Calculations on the etch step (*O)SiF3 + CF2(g) → SiF3-CF2-*O (CF2 inserting into the Si-O back bond; once the site has reacted with 1 HF) on α-quartz SiO2(0001) with 9.7 geminal OH groups per nm² (in-plane supercell area: 1.44 nm2) with HSE06-D3(BJ)//r2SCAN+rVV10 (remark: not checked against measurements) yield an E_ads of the reactant prior to reaction (more negative = stronger binding) of -0.36 eV and a ΔE from the separated reactants to the product of -0.58 eV.
Calculations on the reaction Ge2H6(g) + H* → GeH3* + GeH4(g) (exchange with a surface group; the two bonds swap partners) at a surface Si atom on H/Si(001)-(2×1) with ε∥ = −3.0% (2.22 nm² simulation cell) with HSE06-D3(BJ)//r2SCAN+rVV10 (remark: not checked against measurements) yield an adsorption energy before reaction, E(adsorbed) − E(separated) of -0.49 eV, a reaction energy ΔE, separated reactants → separated products of -0.27 eV, a reaction energy from separated reactants to adsorbed products, before desorption of -0.51 eV and a desorption energy of the volatile product of 0.25 eV.